Simulation summary

Q: What does DFT (PBEsol) give for Ge at the Σ13 (31-40) symmetric tilt grain boundary about [0001] in hcp Ru (1 solute atom per 0.83 nm²) (remark: the same calculation in r2SCAN missed its lab check)?
A: The segregation energy at the most stable site, relative to a substitutional site in bulk Ru (negative = favorable segregation) is -1.32 eV.